Simulation summary

With one-shot HSE06 on r²SCAN+rVV10 orbitals and geometries, we obtain for a free-standing (011) film of 8 cation layers cut from non-polar orthorhombic (Pbcn) ZrO2 (indexed on a 5.0 × 5.6 × 5.2 Å cell, with 3 H2O taken up on each face per 38 Å² cell) (remark: not checked against measurements; the Pbcn crystal isn't quite a minimum; sensitive to the arrangement of H; the k-mesh can miss a band edge) an ionization energy of the surface with the higher vacuum level of 7.42 eV, a lower of the two faces' vacuum levels minus the valence band edge energy of 6.89 eV, an E_vac − E_CBM at the surface with the higher vacuum level of 1.45 eV, an electron affinity χ at the face with the lower vacuum level of 0.93 eV and a computed VBM–CBM gap (counting any surface states) of 5.96 eV.

Calculations on aqueous acid attack by H3O⁺ on cluster-modeled SiO2 (Si(OH)2F-OSiH3) with hydrolytic Si-O bond rupture (4 further explicit waters, etchant at 1 mol/L, associative path) with ωB97M-V/SMD//B3LYP-D4 (remark: this method missed its lab check; probably too high, as the hydronium must stay beside the bond) yield a free energy of activation ΔG_act (25 °C, max. rise from reactants or any prior minimum) of 71.2 kJ mol⁻¹, a log10 of the per-bond transition state theory rate in s⁻¹ at 25 °C in 1 M etchant of 0.3 and an Eyring log(k_2/M⁻¹ s⁻¹) per bond at 25 °C and infinite dilution of 0.3.

Calculations on interstitial H in amorphous In-Ga-Zn-O with an In:Ga:Zn atomic ratio of 1:3:2 (charge -1, with H bonded to Ga at 1.55 Å, and 2.32 Å from the nearest O) with r2SCAN (remark: a learned potential made the glass; this method's wavenumbers just missed their lab check) yield a largest harmonic wavenumber of the hydrogen vibrations of 1950 cm^-1 and a net atomic charge of H from Bader analysis of -0.40 e.

Calculations on the reaction Sn (second layer) + Si (top layer) → Sn (top layer) + Si (second layer) (direct exchange between the top two layers; the two bonded atoms swap places directly, with no adatom or vacancy to help) on bare Si(001)-(2×1) surface, biaxial strain −3.0% (2.22 nm² cell) with transition-state theory on r²SCAN+rVV10 (remark: not checked against measurements) yield a log10 k (k in s⁻¹) at 400 °C of 6.3, a log10 k (k in s⁻¹) at 600 °C of 7.9, a log10 k (k in s⁻¹) at 800 °C of 8.9 and a log10 k (k in s⁻¹) at 1000 °C of 9.5.

Calculations on H2 adsorbed on amorphous HfO2 substrate with 6.7 OH sites per square nanometer bearing the surface-bound MoCl4 and Cl fragments of a dissociated MoCl5 molecule (1.19 nm² cell) with HSE06-D3(BJ)//r²SCAN+rVV10 (remark: not checked against measurements; one patch of a glass that a learned potential made) yield an energy of molecular adsorption, with negative values meaning bound of -0.06 eV.

Calculations on the gas-phase dissociation InMe(OMe)2 → In(OMe)2 + CH3 with PBE0-D3(BJ)//ωB97X-D3(BJ) (remark: not checked against measurements) yield a bond dissociation energy D_0 of 2.48 eV.

With ωB97M-V//ωB97X-D3(BJ), we obtain for gaseous Mo(CO)2(NH3) (name: amminedicarbonylmolybdenum) (remark: not checked against measurements; unsure, as CCSD(T) disagrees; a ground state's spin is unsure) an adiabatic ionization energy (AIE) of 6.05 eV.

With detailed balance with unit sticking on optB88-vdW//rev-vdW-DF2, we obtain for Mo(321) with adsorbed MoO2Br2 (remark: the same calculation in rev-vdW-DF2 missed its lab check on binding energies; some starts fell apart, so it may be short-lived) a base-10 logarithm of the desorption rate constant in s⁻¹ at 200 °C of -49.1, a base-10 logarithm of the desorption rate constant in s⁻¹ at 300 °C of -37.4 and a base-10 logarithm of the desorption rate constant in s⁻¹ at 400 °C of -29.2.

With rev-vdW-DF2, we obtain for an adlayer of CH3O on N-terminated ε-TaN(10-11) (1.12 nm² cell) (remark: the surface itself rearranges; a forced packing, past saturation) an electron work function at a surface coverage of 11.6 nm⁻² of 3.06 eV, an adsorbate Bader charge, averaged over the adlayer, at 11.6 adsorbates/nm² of -0.60 e, an electron work function at a surface coverage of 12.5 nm⁻² of 2.54 eV and an adsorbate Bader charge, averaged over the adlayer, at 12.5 adsorbates/nm² of -0.63 e.

Calculations on the point defect Al_i in w-AlN (in its lowest form at each charge) with DD-r²SCAN (remark: not checked against measurements) yield a lowest principal value of the force dipole tensor at defect charge q = 0 (positive when it dilates the crystal) of 12.9 eV, a median of the three elastic dipole tensor eigenvalues for the defect with charge 0 (positive when the crystal tends to expand) of 18.7 eV and a maximum eigenvalue of the elastic dipole tensor P_ij for q = 0 (positive = expansive) of 43.7 eV.

Calculations on 4H-SiC (P63mc) doped with arsenic to 1.3×10²¹ cm⁻³ (2.78% of the silicon sites) (periodic array of neutral dopants, site beside 4 C (quasi-cubic), at the undoped r2SCAN lattice, site symmetry 3m, no spin-orbit coupling) with TASK on r²SCAN geometries (remark: the same calculation in HSE06 missed its lab check; another form is close in energy, and other methods may prefer it) yield a computed change in the gap between the host-like VBM and CBM on doping of -0.055 eV.

With transition-state theory on r²SCAN+rVV10, we obtain for the reaction Et2S2 → C2H5S* + C2H5S* (Et2S2 = diethyl disulfide) on bare W(110) (1.13 nm² cell, gas at 10 Pa) (remark: this method missed its lab check on sticking probabilities; a lower, reacted state exists; an upper limit; no saddle was found) a log10 of the probability of reaction per gas-surface collision at 250 °C of 0.0.

Calculations on the gas-phase dissociation ZrCl3(SMe) → ZrCl3 + SMe with ωB97M-V//ωB97X-D3(BJ) (remark: not checked against measurements) yield a bond dissociation energy D_0 of 3.51 eV.

Calculations on the gas-phase abstraction Ni(EtCp)2 + OH → Ni(cyclo[C(CHCH3)CHCHCHCH])(EtCp) + H2O with ωB97X-D3(BJ) yield a Δ_rS(298 K, 1 bar) of -2.8 J/(mol K) and a zero-point energy difference (products minus reactants) of 2.5 kJ mol⁻¹.

Calculations on a C atom (bonded to H, O and C) of intact adsorbed benzaldehyde on bare (111)-oriented copper surface (coverage 1.14 per nm²) with PBEsol ΔSCF on r²SCAN+rVV10 geometries (remark: its lab check passed, but had no case like this) yield an E_B(C 1s) (E_F = 0, calibrated to one experimental line) of 285.26 eV.

With r2SCAN, we obtain for the point defect Si_P in zinc-blende InP in No. 216 (charge -1, atom: P with 4 In at 2.54 to 2.58 Å, 4.2 Å from the defect) a ground-state Bader charge of P of -0.83 e and a P Bader charge variation ΔQ with respect to the perfect lattice of -0.01 e.

Calculations on the point defect Cu_N in Mo2N in No. 141 (rich limits set by the pure elements or spontaneous vacancies, ignoring other compounds) with PBEsol on r²SCAN geometries (remark: not checked against measurements; the host's order may not be its lowest; the perfect host can distort, which makes this less sure) yield a Cu impurity formation energy in the Mo-rich limit, referenced to bulk Cu of 4.17 eV and a Cu impurity formation energy in the N-rich limit, referenced to bulk Cu of 4.76 eV.

Calculations on H2* dissociation to 2 H* on Rh(111) pre-covered with 7.0 Cl atoms/nm² (1.01 nm² cell) with RPBE//rev-vdW-DF2 (remark: it binds differently on the clean surface) yield a change in apparent activation energy relative to the clean surface, both measured from the gas phase of 0.66 eV.

Calculations on a single gas-phase pair of neutral N and Cd atoms (lowest electronic state found, relative to the separate atoms) with scalar-relativistic ωB97M-V (remark: not checked against measurements) yield an energy relative to the separated atoms at R = 0.45 Å of 944.1 eV, an energy relative to the separated atoms at R = 0.5 Å of 700.3 eV, an energy relative to the separated atoms at R = 0.6 Å of 386.9 eV, an energy relative to the separated atoms at R = 0.7 Å of 220.5 eV, an energy relative to the separated atoms at R = 0.8 Å of 131.3 eV and an energy relative to the separated atoms at R = 0.9 Å of 81.05 eV.

Calculations on the adsorbed product of the step N-Hf(NMe2)3* + N2H4 → N-Hf(NMe2)2(NHNH2)* + HNMe2 (earlier: Hf(NMe2)4 binds at N-H and loses NMe2 as HNMe2) on (0001) surface of β-Si3N4 with NH2 and NH coverages of 6.0 and 6.0 nm⁻² (coverage 0.67 per nm²) with r²SCAN on r²SCAN+rVV10 geometries (remark: the product may have lower forms) yield a change in the vacuum energy level from the adsorbate-free to the adsorbate-covered surface of 0.43 eV.

Calculations on Al(CH3CH(CH2)CH3)Cl2 adsorbed on Al/Sc-terminated Al3Sc(111) with rev-vdW-DF2 yield a ZPE change on adsorption of -0.01 eV, a sum of net atomic Bader charges over the adsorbate of -0.98 e, an adsorption-induced work function shift Δφ for a surface area of 1.16 nm² per adsorbate of -0.08 eV and a highest harmonic vibrational frequency of the adsorbate of 3004 cm^-1.

Calculations on the gas-phase ion-pair formation e⁻ + RuEt(CO)2 → Ru(CO)2⁻ + C2H5⁺ + e⁻ with CCSD(T)//ωB97X-D3(BJ) (remark: not checked against measurements) yield a minimum energy thermochemically required for the reaction at 0 K of 9.25 eV.

With r2SCAN, we obtain for Al-site Ti at the [1-10] symmetric tilt Σ3 (111) grain boundary in CsCl-type RuAl (substituting on the most compressed Al site, one solute atom per 0.62 nm²) (remark: not checked against measurements) an energy of the segregated solute minus that of the solute on a substitutional site in bulk RuAl of 0.27 eV.

Calculations on CH3OH* → CH3O* + H* on Ir(111) precovered with 13.6 F/nm² (1.03 nm² cell) with RPBE//rev-vdW-DF2 (remark: any barrier to entering the layer is left out) yield an E_TS − E(gas-phase reactant) of 0.86 eV.

With r²SCAN+rVV10, we obtain for polar orthorhombic (space group No. 29) HfO2 co-substituted with Gd (3.12% of cation sites) and Sc (3.12% of cation sites) plus compensating O-site vacancies (1.56% of O sites) (stress-free, one quasi-random Hf30GdScO63 cell, uniform polarization reversal through the tetragonal structure) a mean anion displacement between the two polarization states, relative to the cations of 0.545 Å and a path-averaged effective charge of an anion of -1.94 e.

Calculations on CH3CCHC(ads) on HfSi(210) (Si-term., b < c < a) with RPBE//rev-vdW-DF2 (remark: the same calculation in rev-vdW-DF2 missed its lab check) yield a formation energy with CH4(g) and H2(g) as reference states of 5.13 eV.

Calculations on gaseous PS2⁺ (singlet, rearranged, cation of: phosphorus disulfide) with ωB97X-D3(BJ) yield an ω_harm (mode 1 of 3, numbered by increasing wavenumber) of 458 cm^-1, an ω_harm (mode 2 of 3, numbered by increasing wavenumber) of 484 cm^-1 and an ω_harm (mode 3 of 3, numbered by increasing wavenumber) of 746 cm^-1.

With r²SCAN+rVV10, we obtain for ZrCl4 adsorbed on amorphous SiO2 functionalized with Si-CH3 groups at 4.1 per nm² (coverage 0.69 per nm², intact) (remark: not checked against measurements; one small patch, and a learned potential made the glass; at best metastable, as a reacted form is lower in r2SCAN+rVV10) an adsorbate binding energy E_b (more negative = stronger binding) of -0.94 eV.

With ωB97M-V//ωB97X-D3(BJ), we obtain for the gas-phase ligand exchange SiH(N(CH3)2)3 + AlH3 → SiH2(N(CH3)2)2 + AlH2(N(CH3)2) (remark: not checked against measurements; the saddle lies below the separated products) a ΔH‡(298 K) relative to separated reactants on the singlet surface of -56.5 kJ mol⁻¹.

With PBE0-D3(BJ), we obtain for gaseous Y(iPr)Cl2 a d(Y-C), centre to ligand of 2.266 Å, a d(Y-Cl), centre to ligand of 2.460 Å, an intrinsic atomic orbital partial charge on the central yttrium of 1.22 e and a QTAIM charge on the central Y of 2.05 e.

With r²SCAN on r²SCAN+rVV10 geometries, we obtain for a Cl atom (bonded to 2 Zn of the surface) of reacted SiMe3Cl (split into C3H9Si (on O) and Cl (on Zn)) on pristine am-InGaZnO4 surface (coverage 0.86 per nm²) (remark: one small patch, and a learned potential made the glass; other products may be lower) a ground-state Bader charge of Cl of -0.64 e, a Bader charge on core-ionised Cl, counting the hole's positive charge of 0.06 e and an extra electrons in the adsorbate's Bader volumes with the core hole relative to the ground state (overestimate of charge transfer) of 0.28.

Calculations on V_C–B_C in cubic diamond (C) (charge 0, spin 1/2, about Cs symmetry, nucleus: C with 4 C at 1.53 to 1.55 Å, 2.43 Å from the atom with the most spin, mean of 2 alike) with HSE06 (remark: may be spin-contaminated) yield an A_iso(¹³C) of 26.4 MHz, a dipolar part of the ¹³C hyperfine interaction, (A∥ − A_iso)/2 of 4.23 MHz, a spin density integrated over the atom's Voronoi cell of 0.032 electrons, a PAW-sphere s spin population of the atom of 0.004 electrons and a site-projected net spin of p character (PAW sphere) of 0.021 electrons.